- BaZnF₄ (barium zinc fluoride) (Cmc2₁): r2SCAN meta-GGA static dielectric constant 12.1
- paratellurite (tellurium(IV) oxide): HSEsol static dielectric constant 20.3; vs observed: static permittivity = 23.4 (single crystal, 298 K)
- orthorhombic bismuth orthotantalate: PBE0 static dielectric constant 49.0; vs observed: BiTaO4 (phase not stated): static permittivity = 43.5 (ceramic, microwave frequency)
- Ca1 O5 Te2 (P2₁/c): PBE+D3 static dielectric constant 13.7; vs observed: Ca1 O5 Te2 (phase not stated): static permittivity = 19.3 (ceramic, at 10 GHz)
- B1 sodium fluoride: DFT-LDA static dielectric constant 4.6; vs observed: static permittivity = 5.3
- fergusonite lanthanum orthoniobate: DFT (PBE) static dielectric constant 17.9; vs observed: static permittivity = 19.3 (ceramic, at microwave frequency)
- monoclinic aluminium molybdate: revPBE+D3 (remark: D3 may have made this false) static dielectric constant 7.2
- BaSm2ZnO5 (Pnma): RPBE static dielectric constant 33.0; vs observed: static permittivity = 19.5 (ceramic, microwave frequency)
- wolframite-type magnesium molybdate: r2SCAN+rVV10 static dielectric constant 14.2; vs observed: MgMoO4 (C2/m): static permittivity = 7.07 (ceramic, microwave frequency)
- beryl (Be₃Al₂Si₆O₁₈): B3LYP static dielectric constant 5.3; vs observed: static permittivity = 6.75 (beryl)
- Ba(N3)2 (P21/m): HSE06 hybrid DFT static dielectric constant 7.6; vs observed: static permittivity = 7.7
- double perovskite barium zinc tungstate: DFT-LDA static dielectric constant 29.6; vs observed: static permittivity = 29.1 (ceramic, at 6.8 GHz, sintered at 1330 C)